rev-vdW-DF2//r2SCAN+rVV10 run on methylated a-SiO₂ (SiOCH model) with 2.8 Si-CH₃ and 1.4 OH per nm², reaction O-H* + Ru(tmm)(CO)3 → O-Ru(CO)3(tmm·H)* (Ru(tmm)(CO)3 = tricarbonyl(trimethylenemethane)ruthenium) at a full inhibitor layer of pivalic acid (bound by tBuCOOH + OH* → C5H9O2* + H2O; 0.7 per nm²), slab cell with a surface area of 1.45 nm² (remark: not checked against measurements; one patch of a glass that a learned potential made; the slab may have a lower form) finished: transition-state energy relative to the separated reactants = 0.95 eV, activation barrier relative to the adsorbed state = 1.44 eV, TS energy on the inhibited surface relative to that on the uninhibited surface, each at its best site = 0.48 eV, ΔE, separated reactants → adsorbed products = -0.01 eV
optB88-vdW//r2SCAN+rVV10 run on bare W(110) surface, reaction HfCl4 → HfCl3* + Cl* at a full inhibitor layer of 1,2,4-triazole (bound by triazole → C2H3N3*; 2.7 per nm²), slab cell with a surface area of 1.48 nm² (remark: not checked against measurements) finished: transition-state energy relative to the separated reactants = -1.65 eV, activation barrier relative to the adsorbed state = 0.07 eV, TS energy on the inhibited surface relative to that on the uninhibited surface, each at its best site = 0.80 eV, ΔE, separated reactants → adsorbed products = -2.04 eV
r2SCAN+rVV10 run on amorphous Si3N4 with 4.3 NH2 and 4.3 NH per nm², reaction [C5H7O2]* + Ru(EtCp)(NC4H4) → EtCp* + [C5H7O2]Ru(NC4H4) (Ru(EtCp)(NC4H4) = (ethylcyclopentadienyl)(pyrrolyl)ruthenium) at a full inhibitor layer of acetylacetone (enol) (bound by Hacac + NH2* → C5H7O2* + NH3; 3.4 per nm²), 1.16 nm² cell (remark: not checked against measurements; from a constrained structure, not a true saddle; its edge-sharing tetrahedra may be unusually reactive; one patch of a glass that a learned potential made; the slab has a lower form) finished: transition-state energy relative to the separated reactants = 6.69 eV, activation barrier relative to the adsorbed state = 7.42 eV
r2SCAN+rVV10 run on amorphous Al2O3 with 7.2 OH per nm², reaction Mo(CO)6 → Mo(CO)5* + CO at a full inhibitor layer of butyl(dimethylamino)dimethylsilane (bound by SiMe2(nBu)(NMe2) + H* → SiC6H15* + C2H7N; 2.7 per nm²), less one molecule per cell,, 1.11 nm² cell (remark: not checked against measurements; one patch of a glass that a learned potential made; the reference layer relaxed to a lower form; the slab has a lower form) finished: transition-state energy relative to the separated reactants = 1.05 eV, activation barrier relative to the adsorbed state = 1.52 eV, ΔE, separated reactants → adsorbed products = 0.22 eV, reaction energy between isolated reactants and isolated products = 0.38 eV
optB88-vdW//r2SCAN+rVV10 run on bare Ru(0001), reaction [C4H7O]* + MoCl5 → Cl* + [C4H7O]MoCl4* at a full inhibitor layer of butanal (bound by butanal → C4H7O* + ½ H2; 3.8 per nm²), 1.57 nm² cell (remark: not checked against measurements; from a constrained structure, not a true saddle; the top may be a constrained point on the way into the layer) finished: transition-state energy relative to the separated reactants = -1.18 eV
HSE06-D3(BJ)//r2SCAN+rVV10 run on non-crystalline HfO₂ with 6.7 surface OH groups per square nanometer, reaction O-[C4H12NSi]* + Hf(MeCp)2Me(OMe) → O-Hf(MeCp)2(OMe)* + [C4H12NSi]Me (Hf(MeCp)2Me(OMe) = methoxo(methyl)bis(methylcyclopentadienyl)hafnium) at a full inhibitor layer of bis(dimethylamino)dimethylsilane (bound by SiMe2(NMe2)2 + H* → SiC4H12N* + C2H7N; 1.7 per nm²), slab cell with a surface area of 1.19 nm² (remark: not checked against measurements; from a constrained structure, not a true saddle; one patch of a glass that a learned potential made; other bonds change too) finished: transition-state energy relative to the separated reactants = 3.25 eV, activation barrier relative to the adsorbed state = 4.09 eV